- m-zirconium(IV) oxide, complex formed by a Ta dopant on a Zr site and a Sc dopant on a Zr site (TaZr–ScZr), most stable configuration of each charge state: HSE06 hybrid DFT (remark: the supercell may bias an open shell's anisotropy; its two charges lie on unlike sites or axes; not checked against measurements) (+1/0) charge transition level above the VBM at -1.5% hydrostatic volume change 0.424 eV, (+1/0) charge transition level above the VBM at +1.5% hydrostatic volume change 0.416 eV, Fermi level above EV at which the stable charge state changes between +1 and 0, with -2% biaxial strain in the (001) plane 0.442 eV, Fermi level above EV at which the stable charge state changes between +1 and 0, with +2% biaxial strain in the (001) plane 0.426 eV, CTL (+1/0) referenced to the valence band edge at -1% strain, uniaxial loading along [100] 0.428 eV, CTL (+1/0) referenced to the valence band edge at +1% strain, uniaxial loading along [100] 0.400 eV
- W_Zn with added H near the a-Al2O3/a-InGaZn4O7 interface, 0.0 Å from interface 1 on the amorphous Al2O3 side: r2SCAN meta-GGA (remark: one site in one model; the passivant doesn't stay bonded at the defect; its depth differs with its charge; not checked against measurements) Eb(H) at constant q = +4 (vs. free H atom, Eb > 0 means bound) 2.58 eV, Eb(H) at constant q = +3 (vs. free H atom, Eb > 0 means bound) 2.29 eV, binding energy Eb referenced to an isolated H atom, positive for a bound state, for the Fermi level at the valence band maximum of amorphous InGaZn4O7 3.72 eV, hydrogen binding energy (positive when bound, relative to the free atom) for a midgap Fermi level in amorphous InGaZn4O7 3.06 eV, E_bind of H (isolated-atom reference, positive = stable against loss of the atom), EF at the amorphous InGaZn4O7 CBM 2.30 eV
- 4H-SiC [P63mc], Ge on Si's site next to a vacancy of Si, on the hexagonal site of Si and the hexagonal site of Si, net spin 3 μB at charge -1 and 2 μB at charge -2, in a metastable form at charge -2: HISS (remark: the spin is unsure; the pair isn't bound at some charges; such values missed their lab check) Franck–Condon relaxation energy in charge state -1 after a vertical transition from charge state -2 0.42 eV, Huang–Rhys factor on the q = -1 potential energy surface, starting from the q = -2 structure 6.5, effective phonon energy at charge -1, -1/-2 configuration coordinate 58 meV, Franck–Condon relaxation energy in charge state -2 after a vertical transition from charge state -1 0.45 eV, Huang–Rhys factor on the q = -2 potential energy surface, starting from the q = -1 structure 6.3, effective phonon energy at charge -2, -1/-2 configuration coordinate 64 meV
- clean α-Al2O3(0001), O atom (bonded to C; one of 3 alike) of intact adsorbed dicobalt hexacarbonyl tert-butylacetylene, adsorbed at an areal density of 0.73/nm²: r²SCAN on r²SCAN+rVV10 geometries (remark: a bond of the surface opens) Bader effective charge of oxygen in the ground state -1.14 e, spread of the O 1s initial-state shifts across like atoms (highest minus lowest) 0.11 eV
- amorphous Al2O3 on amorphous In3GaZn2O8, Al atom (bonded to 4 O at 1.74 to 1.84 Å; 2.1 Å from the defect's centre; 5.0 Å into the amorphous Al2O3 from the interface) at an O vacancy (charge 0; 5.2 Å into the amorphous Al2O3 from the interface) in a stack: HSE06 hybrid DFT (remark: one small model of the interface) ground-state Al partial charge from intrinsic atomic orbitals 1.26 e
- β-gallium sesquioxide [C2/m, #12], complex formed by the Ga vacancy and a S dopant on an O site (VGa–SO), mean bond lengths 1.84 Å to the 4 O neighbours of the Ga site and 1.87 Å to the 3 Ga neighbours of the O site, net magnetization 1 μB at charge 0 and 0 μB at charge -1: r2SCAN meta-GGA (remark: the same atoms are lower as another defect; such energies were too low in their lab check) vertical photoionisation energy for electron release from charge state -1 1.90 eV
- the aqueous cleavage of the Si-O bond of Si-OH at a corner of the cube Si8O12, whose other corners bear H (a cluster model of SiO2) by H3PO4, 3 further explicit waters, etchant at 1 mol/L, associative path: ωB97M-V/SMD//B3LYP-D4 (remark: this method missed its lab check) Gibbs free energy of the reactant complex relative to the separated reactants at 25 °C 15.7 kJ mol⁻¹, relative Gibbs energy of TS1 (Si-O formation, 25 °C, separated reactants taken as zero) 60.3 kJ mol⁻¹, relative Gibbs energy of intermediate 1 (adduct, 25 °C, separated reactants = 0) 55.2 kJ mol⁻¹, G(INT2, adduct) − G(separated reactants) at 25 °C 70.7 kJ mol⁻¹, G(TS3, Si-O breaking) − ΣG(isolated reactants) at 25 °C 71.6 kJ mol⁻¹, product-complex free energy at 25 °C, referenced to the free reactants 18.1 kJ mol⁻¹
- the aqueous cleavage of the Si-C bond of SiF3-CH2NH2 (a cluster model of a low-k film, as made or after a plasma) by OH⁻, 3 further explicit waters, etchant at 1 mol/L, an alternative to the lowest path found, associative path: LC-ωPBE-D3(BJ)/SMD//B3LYP-D4 (remark: this method missed its lab check) Gibbs energy of activation at 25 °C taken as the largest increase from the reactants or any preceding minimum 139.5 kJ mol⁻¹
- cubic lithium fluoride [Fm-3m, #225], sheared along [11-2] on (111), cell otherwise free to relax: DFT (PBEsol) (remark: past the first instability in r2SCAN) shear stress based on instantaneous area at a shear strain γ of 21% 8.55 GPa, shear stress based on instantaneous area at a shear strain γ of 24.5% 9.34 GPa, shear stress based on instantaneous area at a shear strain γ of 28% 9.95 GPa, shear stress based on instantaneous area at a shear strain γ of 31.5% 10.4 GPa, shear stress based on instantaneous area at a shear strain γ of 35% 10.7 GPa, shear stress based on instantaneous area at a shear strain γ of 38.5% 10.7 GPa
- reconstructed hydroxylated tetragonal SrTiO3(001), SrO-terminated, with OH bridging two Sr and lattice OH, after adsorbing 5.0 HF per nm², simulation cell with a 1.21 nm² cross-section parallel to the surface: r²SCAN+rVV10 (remark: a rebuilt layer, which a real surface needn't reach) VBM of the upper half of the slab vs. vacuum -5.65 eV, E_LUMO − E_vac for the upper half of the slab -3.07 eV
- the gas-phase ligand exchange BBr(CH2CH3)2 + Zn(C2H5)2 → B(CH2CH3)3 + Zn(C2H5)Br: PBE0-D3(BJ)//ωB97X-D3(BJ) (remark: not checked against measurements) enthalpy change of the reaction at 298 K -95.5 kJ mol⁻¹
- gas-phase reaction NH3 + SiCl(OSiH3)3 → HCl + Si(NH2)(OSiH3)3, second reactant: a molecular model of a chloride; surface modeled: silica: transition-state theory with Eckart tunneling on ωB97M-V//ωB97X-D3(BJ) (remark: not checked against measurements) decadic logarithm of the reaction rate constant in cm³ per molecule per second at 100 °C in the high-pressure limit -20.0, decadic logarithm of the reaction rate constant in cm³ per molecule per second at 200 °C in the high-pressure limit -18.8, decadic logarithm of the reaction rate constant in cm³ per molecule per second at 300 °C in the high-pressure limit -17.9, decadic logarithm of the reaction rate constant in cm³ per molecule per second at 400 °C in the high-pressure limit -17.3
- orthorhombic disilicon dinitride oxide [Cmc21, #36], W dopant on a Si site (WSi): HSE06 hybrid DFT (remark: spin-orbit coupling matters here, and is left out; less sure for a partly filled d or f shell; a charge may not be stable; the carriers may be the host's own; the host's gap may be too narrow) trap level Et − Ev (-4/-3) 6.53 eV, trap depth Ec − Et (-4/-3) 0.07 eV
- gallium mononitride, complex formed by a Cd dopant on a Ga site and a B dopant on a Ga site (CdGa–BGa), charge -1, C1 symmetry, local vibrational mode: the 2nd highest of 7: PBEsol at r²SCAN's lattice (remark: may lie within the host's longitudinal optical band) harm. freq. 746 1/cm
- Si(100)-(2×1), with one OH and one H on each dimer, and every OH on the same side of the row, C atom (in a molecule with no bond to the surface; bonded to 2 N) of intact adsorbed 1,3-dimethylimidazol-2-ylidene, coverage 0.85 per nm²: r²SCAN ΔSCF on r²SCAN+rVV10 geometries (remark: not checked against measurements; the surface is metastable, as it has a lower form; at best metastable, as a reacted form is lower; less sure, as electrons probably drifted into a level that the hole pulls down) C 1s binding-energy shift from the gas-phase IMe reference (C bonded to 2 N) 0.39 eV, final-state (screening) part of the C 1s shift (relative to C bonded to 2 N in gaseous IMe) -1.29 eV
- hydroxylated (-111) surface of monoclinic HfO2 (2.3 terminal OH/nm², 2.3 bridging OH/nm², 2.3 H2O/nm²), adsorbed product of the step O-H* + Sn(NMe2)4 → O-Sn(NMe2)3* + HNMe2, adsorbed at an areal density of 0.76/nm²: r²SCAN on r²SCAN+rVV10 geometries (remark: the product may have lower forms) vacuum-level shift upon adsorption (vs. the adsorbate-free surface) -0.12 eV